{"formula": "zero-bias MIM junction of FE Hf0.5Zr0.5O2(111) (Pca2_1) with Ru(0001) on both sides", "case": "6 cation planes thick, ordered alloy, hcp Ru strained to fit the film, abrupt single-domain model, polarization counted from cubic fluorite, with 1/2 H added for each outermost cation at its top interface, polarized toward the top interface, at the interface that the polarization points toward", "xc": "r2SCAN+rVV10", "remark": "not checked against measurements", "areal density of contacts from the film's H to the electrode's Ru [per nm²]": 4.4, "shortest length of contacts from the film's H to the electrode's Ru [Å]": 1.66, "mean length of contacts from the film's H to the electrode's Ru [Å]": 1.66, "areal density of contacts from the film's O to the electrode's Ru [per nm²]": 6.6, "shortest length of contacts from the film's O to the electrode's Ru [Å]": 2.06, "mean length of contacts from the film's O to the electrode's Ru [Å]": 2.12}